{"compound": "Mg(BF4)3", "space_group": "P63/m", "method": "r2SCAN+rVV10", "B 2p electron count per atom (filled states)": 0.8, "barycentre of the filled part of the B 2p band referenced to the Fermi energy [eV]": -4.67, "F 2p electron count per atom (filled states)": 5.5, "barycentre of the filled part of the F 2p band referenced to the Fermi energy [eV]": -2.41}
{"compound": "Sc3Ti2TaN6", "space_group": "C2/m", "method": "DFT-r2SCAN", "N 2p electron count per atom (filled states)": 4.2, "barycentre of the filled part of the N 2p band referenced to the Fermi energy [eV]": -5.09}